Computed values

When PoBiBr (P3m1) is calculated with TASK, the calculated band-gap energy is 1.56 eV.
We ran HSE06 on tetragonal TaAu6Sb (P4/mmm) and found that its calculated band-gap energy is 0.00 eV.
When monoclinic Mg2SnZnSe4 (C2/m) is calculated with r2SCANh, the calculated band-gap energy is 0.61 eV.
When tetragonal CdCu4S5 (I-4) is calculated with HSE06, the calculated band-gap energy is 0.00 eV.
We ran HSE06 on monoclinic La3AgO6 (P2/m) (in the La3CuO6 lattice) and found that its calculated band-gap energy is 2.50 eV.
We ran LDA on orthorhombic Cs2PdF3I (Amm2) and found that its calculated band-gap energy is 1.07 eV.
When trigonal TlMgSbBr6 (P312) (at a pressure of 2 GPa) is calculated with PBEsol+D3, the calculated band-gap energy is 2.43 eV.
We ran HSE06 on monoclinic InBiSe2 (C2/c) and found that its calculated band-gap energy is 0.00 eV.